Simulation summary

transition-state theory on HSE06-D3(BJ)//r2SCAN+rVV10 run on Cl-terminated Si(100)-(2×1) (one Cl per dimer atom), etch step (*Si)2(*SiCl)Si• + SF6(g) → (*Si)2(*SiCl)SiF + SF5(g) (the dangling bond taking F from SF6), 1.18 nm² surface cell (remark: this method missed its lab check on barriers; semilocal DFT tends to lower or remove radicals' barriers) finished: log10 of the reaction rate per free site in s⁻¹ from the gas phase at 1 Torr and 25 °C = -3.4, log10 of the reaction rate per free site in s⁻¹ from the gas phase at 1 Torr and 250 °C = -0.4, log10 of the reaction rate per free site in s⁻¹ from the gas phase at 1 Torr and 600 °C = 1.5, log10 k (k in s⁻¹, reaction from the adsorbed state, 25 °C) = 3.6, log10 k (k in s⁻¹, reaction from the adsorbed state, 250 °C) = 7.8, log10 k (k in s⁻¹, reaction from the adsorbed state, 600 °C) = 10.1